Within r²SCAN+rVV10, Rb2PbPuTe4 (space group P2/m) is found to have a net spin moment of 0.00 μB per atom.
Ni2RuPt3 (space group Cmmm) was studied in DFT-r2SCAN, where its net spin moment equals 0.54 μB per atom.
SrEu2UO6 (space group P2_1/c) was studied in DFT-r2SCAN, where its net spin moment equals 1.40 μB per atom.
Within r²SCAN+U, SrCa3Cu2O6 (space group Cm) is found to have a net spin moment of 0.00 μB per atom.
Within DFT-r2SCAN, Na3PbCe2S6 (space group C2/m) is found to have a net spin moment of 0.08 μB per atom.
Within DFT-r2SCAN, MnPtAu2 (space group P4/mmm) is found to have a net spin moment of 0.00 μB per atom.
Within r²SCAN+U, Cu2V2O7 (space group C2/m) is found to have a net spin moment of 0.00 μB per atom.
Mn2VSe6 (space group C2/m) was studied in r²SCAN+rVV10, where its net spin moment equals 0.79 μB per atom.
Ca4AuZn2 (space group I4/mmm) was studied in DFT-r2SCAN, where its net spin moment equals 0.00 μB per atom.
Li2CePaSe4 (space group P2/m) was studied in DFT-r2SCAN, where its net spin moment equals 0.38 μB per atom.
La2Cu2Si (space group C2/m) was studied in DFT-r2SCAN, where its net spin moment equals 0.05 μB per atom.
Within DFT-r2SCAN, Sc5Te2 (space group Cmcm) is found to have a net spin moment of 0.16 μB per atom.
V2Br3Cl (space group C2/m) was studied in r²SCAN+U+rVV10, where its net spin moment equals 0.00 μB per atom.
Within DFT-r2SCAN, Ta6FeIn (space group Pm-3) is found to have a net spin moment of 0.00 μB per atom.
Within DFT-r2SCAN, CuCrZrS4 (space group P2/m) is found to have a net spin moment of 0.00 μB per atom.
Y2CuSn (space group P2_1/m) was studied in DFT-r2SCAN, where its net spin moment equals 0.22 μB per atom.
LaScGa (space group P4/nmm) was studied in DFT-r2SCAN, where its net spin moment equals 0.33 μB per atom.
MgCdNp2O8 (space group Cmmm) was studied in r²SCAN+U, where its net spin moment equals 0.00 μB per atom.
Within r²SCAN+U, Rb2Mn2(SO4)3 (space group P213) is found to have a net spin moment of 0.00 μB per atom.
Within DFT-r2SCAN, FeIr4Al5 (space group P4/mmm) is found to have a net spin moment of 0.00 μB per atom.
Within r²SCAN+U, La2CuMnO6 (space group C2/m) is found to have a net spin moment of 0.00 μB per atom.
La5Ga2 (space group C2/c) was studied in DFT-r2SCAN, where its net spin moment equals 0.18 μB per atom.
Within DFT-r2SCAN, GdRhIn (space group P-62m) is found to have a net spin moment of 0.00 μB per atom.
SrPuRuO6 (space group P-31c) was studied in r²SCAN+U, where its net spin moment equals 0.00 μB per atom.